Calculated properties

Compound	Symmetry	Case	Theory	Remark	Electron effective mass m* [m0]	measured
SnGeSi4	P3m1	-	SCAN	-	0.31	-
beta-GaS	P63/mmc	sheet, 3 layers	revPBE+D3(BJ)	-	0.53	-
rucklidgeite (PbBi<sub>2</sub>Te<sub>4</sub>)	-	atomically thin sheet, 1-layer slab	r2SCAN+rVV10	-	0.11	-
Pb6 S2 Se3 Te1	Cm	-	DFT (PBE)	doubtful	0.19	-
β-InSe	P63/mmc	-	r2SCAN+D3(BJ)	-	0.11	InSe (phase not stated): electron mass 0.143 m_e
strontium hafnium tin oxide (Sr<sub>2</sub>HfSnO<sub>6</sub>)	I4/m	-	rSCAN	-	0.39	-
TaNbFe4Al2	R-3m	-	DFT (PBE)	doubtful: the gap is so narrow that the bands may be inverted	0.47	-
Hf2 O14 Sn1 Ti1 Y4	C2/m	-	DFT (PBE)	-	1.71	-
lead scandium tin oxide (PbSc<sub>2</sub>SnO<sub>6</sub>)	R3	-	DFT (PBEsol)	-	0.74	-
α-platinum dioxide	P-3m1	atomically thin sheet, 4 layers thick	vdW-DF-C09	-	0.85	-
ordered Al0.5In0.5GaS3	R3, No. 146	-	SCAN	-	0.14	-
yttrium aluminum gallium oxide (Y<sub>2</sub>AlGaO<sub>6</sub>)	R-3	-	PW91	-	0.57	-
Ge2 Si3 Sn1	P3m1	-	revTPSS	doubtful: the gap is so narrow that the bands may be inverted	0.29	-
Ge1 S8 Sn3	P2/m	-	PBE+D3(BJ)	-	0.51	-
In4 S1 Se2 Te1	Pm	atomically thin sheet, 1-layer slab	PBE+D3(BJ)	-	0.20	-
hafnium titanium sulfide (HfTiS<sub>4</sub>)	P2/m	atomically thin sheet, 2 layers thick	PBE+D3(BJ)	doubtful	0.47	-
sodium silver oxide (Na<sub>3</sub>AgO<sub>2</sub>)	R-3c	-	DFT (PBE)	doubtful	0.68	-
indium gallium aluminum phosphide (In<sub>3</sub>Ga<sub>2</sub>AlP<sub>6</sub>)	Pm	-	DFT (PBE)	-	0.09	-
Ca4SeO3	Pm-3m	-	DFT (PBEsol)	-	0.47	-
S1 Se3 Sn2	P2<sub>1</sub>/m	-	rev-vdW-DF2	-	0.29	-
lead selenide	Cmcm	atomically thin sheet, 4 layers thick	rev-vdW-DF2	doubtful	0.11	-
α-germanium selenide	-	-	GLLB-SC	-	0.25	-
indium gallium selenide (InGaSe<sub>3</sub>)	R3m	-	PBE+D3(BJ)	-	0.09	-
alpha-SnSe	Pnma	sheet, 1 layer	GLLB-SC	doubtful	0.14	-
Pt1 S1 Se3 Sn1	Pm	-	GLLB-SC	doubtful	0.38	-
tungsten molybdenum telluride (WMoTe<sub>4</sub>)	C2/m	atomically thin sheet, 2 layers thick	DFT-LDA	doubtful	0.72	-
CsLi3S2	P-3m1	-	DFT-LDA	-	0.40	-
cesium rubidium tin iodide (Cs<sub>2</sub>RbSn<sub>3</sub>I<sub>9</sub>)	P-3m1	-	DFT (PBE)	-	0.09	-
magnesium cadmium zinc oxide (Mg<sub>2</sub>CdZn<sub>3</sub>O<sub>6</sub>)	P31m	-	DFT (PBE)	-	0.21	-
Pd4 S4 Se1 Te3	P1	-	DFT-LDA	doubtful: the gap is so narrow that the bands may be inverted	0.45	-
Ga4 S1 Se1 Te2	Cm	-	r2SCAN+D3(BJ)	-	0.22	-
S1 Se1 Sn2	Amm2	atomically thin sheet, 3 layers thick	r2SCAN+rVV10	-	0.97	-